Simulation summary

When Ge3Ni4Sn [#44] is calculated with DFT (r2SCAN), the root-mean-square Fermi velocity is 6.14 10⁵ m/s, the plasma frequency along a is 7.03 eV, the plasma frequency along b is 4.33 eV and the plasma frequency along c is 4.88 eV.
We ran DFT (r2SCAN) on Na3Ba2Si2 [C2/m] and found that its root-mean-square Fermi velocity is 3.33 10⁵ m/s, its plasma frequency along a is 1.62 eV, its plasma frequency along b is 2.61 eV and its plasma frequency along c is 1.85 eV.
We ran DFT (r2SCAN) on NbNi6W [#25] and found that its root-mean-square Fermi velocity is 2.90 10⁵ m/s, its plasma frequency along a is 2.89 eV, its plasma frequency along b is 4.24 eV and its plasma frequency along c is 2.36 eV.
We ran DFT (r2SCAN) on Ga2In3Sr3 [#63] and found that its root-mean-square Fermi velocity is 5.45 10⁵ m/s.
We ran DFT (r2SCAN) on ErWC2 [Pnma] and found that its root-mean-square Fermi velocity is 4.48 10⁵ m/s, its plasma frequency along a is 2.59 eV, its plasma frequency along b is 3.84 eV and its plasma frequency along c is 3.42 eV.
When Y4PtIn [F-43m] is calculated with DFT (r2SCAN), the root-mean-square Fermi velocity is 1.57 10⁵ m/s, the plasma frequency along a is 1.46 eV, the plasma frequency along b is 1.46 eV and the plasma frequency along c is 1.46 eV.
When Pd2Ti3 [#123] is calculated with DFT (r2SCAN), the root-mean-square Fermi velocity is 2.87 10⁵ m/s, the plasma frequency along a is 3.72 eV, the plasma frequency along b is 3.72 eV and the plasma frequency along c is 2.74 eV.
We ran DFT (r2SCAN) on AuNiSb4 [#14] and found that its root-mean-square Fermi velocity is 5.45 10⁵ m/s.